Calculated properties

formula, symmetry, system, method, remark, result
PbO2, P21/m, -, r2SCAN+rVV10, -, hole density of states mass 5.7 m_e; effective density of valence states at 300 K 3.4e+20 per cm³; distance to the next valence band of its spin 0.20 eV
La2CuAu3Si4 (lanthanum copper gold silicide), P-4m2, -, r2SCAN meta-GGA, -, permittivity at 633 nm (ε1) 5.3; permittivity at 633 nm (ε2) 18
SrBiO(AsO4), P-1, -, r2SCAN shifted to the HSE06 gap, -, refractive index at long wavelengths 1.91; electronic permittivity 3.63; refractive index at 589 nm 1.95; birefringence at long wavelengths 0.041; birefringence at 589 nm 0.047; Abbe number 31
Cs4Rb2ZnFeO5, Cm, -, r2SCAN+U shifted to the HSE06 gap, -, theoretical onset above band gap 0.22 eV; onset of direct absorption at 10 per μm 3.56 eV; direct absorption at 589 nm 0.00 per μm; efficiency of an ideal solar cell 0.5 μm thick by direct absorption 8.6 %
CdBeTe2 (cadmium beryllium telluride), P-4m2, -, r2SCAN shifted to the HSE06 gap with spin–orbit coupling, -, refractive index at 589 nm (across c) 2.92; refractive index at 589 nm (along c) 2.98
Y3ZnSn3, C2/m, 119Sn Mössbauer spectrum, r2SCAN meta-GGA, -, mean isomer shift against CaSnO3 or SnO2 1.86 mm/s
intermetallic Ta5Nb4Au, P4/mmm, -, r2SCAN meta-GGA, -, width of hyperbolic range 0.00 eV; mean interband ε2 from 800 to 2500 nm 54
intermetallic RhAl2, Fd-3m, -, r2SCAN meta-GGA, -, elastic constant (C11) 246 GPa; elastic constant (C12) 89.4 GPa; elastic constant (C44) 59.6 GPa
LaYRhGe, Amm2, -, r2SCAN meta-GGA, "metallic, and in good metals electrons carry most of the heat", electronic thermal conductivity by Wiedemann Franz at 300 K (PBEsol) 6.0 W/(m K); bulk over shear modulus 2.21; longitudinal sound speed 4.23 km/s; transverse sound speed 2.25 km/s; mean sound speed 2.51 km/s; Debye temperature 259 K; minimum lattice thermal conductivity 0.58 W/(m K)
Mo5Cr4, I4/mmm, -, r2SCAN meta-GGA, -, largest spin moment within a sphere 2.20 μB; best other order less best altermagnet -117 meV per magnetic atom
intermetallic V2NiRh9, P4/mmm, -, r2SCAN meta-GGA, -, nearest neighbours (V–Rh) 2.60 Å; nearest neighbours (Rh–Rh) 2.65 Å; nearest neighbours (Ni–Rh) 2.66 Å
Ba2GdMoO6 (barium gadolinium molybdenum oxide), C2/m, Gd-155 Moessbauer spectrometry, r2SCAN meta-GGA, -, isomer shift against a source in SmPd3 (Gd) 0.46 mm/s
TiVMn2As4 (titanium vanadium manganese arsenide), P2/m, -, r2SCAN meta-GGA, -, log moment slope with log volume 1.21; hydrostatic bulk modulus 86.5 GPa
Ni3FeTe4 (nickel iron telluride), P-43m, -, r2SCAN meta-GGA, -, formation energy -0.1 eV per atom
CsLuZnS3 (cesium lutetium zinc sulfide), Cmcm, -, r2SCAN+rVV10, -, gap slope with pressure -59.7 meV/GPa; theoretical gap slope with log volume 2.04 eV; theoretical least direct gap slope with log volume 1.61 eV; hydrostatic bulk modulus 34.2 GPa
Zr2Fe3Al, R-3m, -, r2SCAN meta-GGA, -, field gradient Vzz (Zr) -0.93 ×10²¹ V/m²; field gradient's asymmetry (Zr) 0.00; quadrupole coupling size (Zr) 3.94 MHz; highest NQR line (Zr) 1.18 MHz; field gradient Vzz (Fe) -5.08 ×10²¹ V/m²; field gradient's asymmetry (Fe) 0.05
intermetallic AcNi3Cu2, P6/mmm, -, r2SCAN meta-GGA, -, field gradient Vzz (Cu) -6.48 ×10²¹ V/m²; field gradient's asymmetry (Cu) 0.00; quadrupole coupling size (Cu) 34.5 MHz; highest NQR line (Cu) 17.2 MHz
PtAu2F8, P21/c, -, r2SCAN meta-GGA, -, effective density of valence states at 300 K 5.5e+20 per cm³; distance to the next valence band of its spin 0.00 eV; distance to the valence top of the other spin 0.24 eV
GaGeS3, C2/m, -, r2SCAN+rVV10, -, energy above hull 103 meV/atom; cohesive energy 3.75 eV/atom; density 3.65 g/cm³
Ca2BeGe2O7, P-421m, -, r2SCAN meta-GGA, -, hole mass (in the ab plane) 3.1 m_e; hole mass (along c) 21 m_e
Tl6PbCl8 (thallium lead chloride), R-3, -, r2SCAN+rVV10, -, mean Bader charge (Tl) 0.74 e; mean Bader charge (Pb) 1.29 e; mean Bader charge (Cl) -0.71 e
intermetallic Zr6GaAl, P-6m2, -, r2SCAN meta-GGA, -, nearest neighbours (Zr–Zr) 2.99 Å; nearest neighbours (Zr–Al) 3.06 Å; nearest neighbours (Zr–Ga) 3.06 Å
Rb2TbTmTe4 (rubidium terbium thulium telluride), P2/m, -, r2SCAN+rVV10, -, hole mass (along a) 0.37 m_e; hole mass (along b) 0.37 m_e; hole mass (normal to the ab plane) 2.6 m_e
Ca4Co3C5 (calcium cobalt carbide), P-1, -, r2SCAN meta-GGA, -, bulk modulus 82 GPa